Q: What does PBEsol on rescaled r2SCAN geometries give for the Ti-S pair (Ti on Cu's site and S on Cu's site) in Cu (Fm-3m) (108-site supercell, 4.54 Å apart, on lattice sites 4.37 Å apart, sharing 2 host neighbours) (remark: the same calculation in r2SCAN missed its lab check on indium's pairs in Cu and Ag)?
A: The binding energy (positive for attraction) is 0.036 eV.